First-principles data

## rock-salt MgSe, uniaxially strained by +3.6% along [001], zero transverse strain
HSE06 results
calculated E_g^dir: 3.159 eV
experimental value: unstrained MgSe (zinc blende, F-43m): band gap = 4.05 eV (300 K)

## Ga5AlP2As4 (R3), uniaxially strained by +3.6% along [1-100], zero transverse strain
DD-r2SCANH results
calculated E_g^dir: 1.387 eV

## ordered In0.5Al0.5P0.25As0.75 (Cm)
N12-SX results
calculated E_g^dir: 1.636 eV

## Mg2Zn5STe6 (R3m)
HSE06 results
calculated E_g^dir: 1.672 eV